Computed values

lapieite (CuNiSbS3), (010) slab, 11.1 Å film | LDA | electron affinity 4.95 eV
HgZn2Te3 in Cc, (010) slab, 19.8 Å film | PBEsol | ionization potential 5.02 eV
PtNiCu3 in Imm2 | SevenNet-0 (machine-learned potential) | energy of formation -0.07 eV per atom
Co2Al3 in R-3m, (10-11) surface, 7.1 Å film | PBEsol+DMFT | calculated band gap 0.00 eV
ordered Hg0.25Zn0.75S in P-43m, As substituting for S (As_{S}), 1 in 16 | optPBE-vdW | calculated widest gap near the Fermi level 0.996 eV | calculated gap between filled and empty levels 0.000 eV
Pd7Cu4In in P-1, (001) slab, 13.2 Å film | WC | density of states within about 0.2 eV of the Fermi level 0.458 states/eV per atom
Y2Co12P7 in P-6 | PBEsol+DMFT | largest lasting moment of a d shell in the paramagnet 0.449 μB | largest instantaneous moment of a d shell 1.473 μB
ordered CdS0.2Te0.8 in Cm | Stillinger-Weber (force field) | volume 32.0 Å³ per atom